Simulation summary

HSE03 predicts that Nb5Au (P-1, no. 2) has a mean density of states in a window of roughly ±0.4 eV centred on EF of 0.774 states/eV per atom.
r²SCAN predicts that neutral antisite Nb on the Zr sublattice (site 1 of 2) in Zr3Nb2N5 (C2/m, no. 12) (30-atom cell, chemical potentials of the pure elements) has an E_f of 1.52 eV.
GGA-PBEsol predicts that Pb2ZnReO6 (I4/m) has a V/N of 12.6 Å³ per atom.
r²SCAN gives the (11-20) surface plane of Ti3TaIn2C2 (P3m1, no. 156) (6.2 Å slab) an average distance from each atom to its closest neighbor of 2.270 Å, a z_max − z_min of the slab's atomic positions of 4.689 Å and a smallest interatomic separation of 1.984 Å.
HSE predicts that a film with its surfaces parallel to the (010) planes of Nb5Ni (t_film ≈ 13 Å, surface ∥ parent {110}_cubic, outermost Nb → Ti) has a mean density of states in a window of roughly ±0.2 eV centred on EF of 1.069 states/eV per atom.
SevenNet-l3i5 (machine-learned potential) predicts that Fe2Pt2PdNi (Cm, no. 8) has a bulk elastic modulus of 191 GPa.
BEEF-vdW gives the (010) surface plane of Ca3Ni2Sn4 (C2/m, no. 12) (9.1 Å slab) a mean density of states in a window of roughly ±0.2 eV centred on EF of 0.643 states/eV per atom.
r²SCAN gives neutral antisite Ga on the Zn sublattice in MgAg3ZnGa (P2_1/m, no. 11) (36-atom supercell) a mean density of states in a window of roughly ±0.4 eV centred on EF of 0.238 states/eV per atom.
r²SCAN predicts that a 2D sheet of 1T-hafnium(IV) selenide (P-3m1, no. 164) (2L) has an E_vac − E_CBM of 4.97 eV.
HSE gives dicalcium nitride hydride (Ca2NH) (Fd-3m, no. 227) an E_form of -0.79 eV atom⁻¹.
r²SCAN predicts that the (001) surface plane of Pt8In (I4/mmm, no. 139) (7.9 Å slab) has a work function of 5.43 eV.
HISS gives O substituting for N (3-fold site) in a sheet of W2N3 (1 in 21) a mean density of states in a window of roughly ±0.4 eV centred on EF of 0.214 states/eV per atom.
HSE gives a substitutional As impurity at the Se site (site 3 of 10) in a sheet of Hf2Sn2PtSe10 (As doping level: 10%) (remark: doubtful) a work function of 5.82 eV.
GGA-PBEsol predicts that a substitutional Pd impurity at the Au site in WPt6Au (P4/mmm, no. 123) (1 of 4 replaced) has a substitution energy E_sub of -0.24 eV.
HSE gives neutral N at an interstitial site in Ag7Cu (Fm-3m, no. 225) (32-atom supercell) a mean density of states in a window of roughly ±0.4 eV centred on EF of 0.264 states/eV per atom.
HSE03 predicts that the (11-20) surface plane of TiV2C2 (R-3m, no. 166) (7.3 Å slab) has a theoretical energy band gap of 0.00 eV.